Computed values

Q: What does r²SCAN+rVV10 give for CsGdMnSe3 (Cmcm) (at 600 K)?
A: The median speed (heat carriers along the best direction) is 1.2 km/s and the median lifetime (heat carriers along the best direction) is 3.9 ps.

Q: What does DFT (r2SCAN) give for rubidium uranate (I4/mmm) (at 300 K)?
A: The median speed (heat carriers along the worst direction) is 2.0 km/s and the median lifetime (heat carriers along the worst direction) is 7.8 ps.

Q: What does r²SCAN+U+rVV10 give for α-vanadyl sulfate (at 600 K)?
A: The median speed (heat carriers along the best direction) is 2.9 km/s and the median lifetime (heat carriers along the best direction) is 3.7 ps.

Q: What does DFT (r2SCAN) give for Gd2S3-type scandium oxide (at 300 K)?
A: The median speed (heat carriers along the best direction) is 3.3 km/s and the median lifetime (heat carriers along the best direction) is 0.84 ps.

Task: estimate the r²SCAN+U result for Sr2FeScO5 (Cmc21) (at 300 K).
Answer: median speed (heat carriers along the best direction) 2.1 km/s and median lifetime (heat carriers along the best direction) 3.9 ps

Task: estimate the DFT (r2SCAN) result for Y3AgSiS7 (P63) (at 300 K).
Answer: median speed (heat carriers along the best direction) 2.1 km/s and median lifetime (heat carriers along the best direction) 6.7 ps

Task: estimate the r²SCAN+rVV10 result for beta-HfNBr (R-3m) (at 300 K).
Answer: median speed (heat carriers along the worst direction) 1.4 km/s and median lifetime (heat carriers along the worst direction) 100 ps

Task: estimate the r²SCAN+rVV10 result for RbTbCdTe3 (Cmcm) (at 300 K).
Answer: median speed (heat carriers along the worst direction) 0.84 km/s and median lifetime (heat carriers along the worst direction) 17 ps

Task: estimate the r²SCAN+U result for Cs2MnF5 (P4/mmm) (at 300 K).
Answer: median speed (heat carriers along the worst direction) 1.2 km/s and median lifetime (heat carriers along the worst direction) 5.7 ps

Task: estimate the DFT (r2SCAN) result for Mg2GaO2(BO3) (Pbam) (at 300 K).
Answer: median speed (heat carriers along the worst direction) 3.4 km/s and median lifetime (heat carriers along the worst direction) 9.9 ps

Task: estimate the r²SCAN+U result for AgZnCrF6 (P-31c) (at 300 K).
Answer: median speed (heat carriers along the worst direction) 1.2 km/s and median lifetime (heat carriers along the worst direction) 4.2 ps

Task: estimate the r²SCAN+rVV10 result for CaIn2Se4 (Cccm) (at 300 K).
Answer: median speed (heat carriers along the best direction) 1.5 km/s and median lifetime (heat carriers along the best direction) 7.1 ps

Task: estimate the DFT (r2SCAN) result for SrBe2N2 (I4/mcm) (at 600 K).
Answer: median speed (heat carriers along the best direction) 4.9 km/s and median lifetime (heat carriers along the best direction) 1.0 ps

Task: estimate the r²SCAN+rVV10 result for platinum disulfide (R-3m) (at 300 K).
Answer: median speed (heat carriers along the worst direction) 0.87 km/s and median lifetime (heat carriers along the worst direction) 66 ps

Task: estimate the r²SCAN+rVV10 result for CsDyZnSe3 (Cmcm) (at 300 K).
Answer: median speed (heat carriers along the worst direction) 1.1 km/s and median lifetime (heat carriers along the worst direction) 16 ps

Task: estimate the r²SCAN+rVV10 result for SiSeS (Cmmm) (at 600 K).
Answer: median speed (heat carriers along the best direction) 3.2 km/s and median lifetime (heat carriers along the best direction) 3.0 ps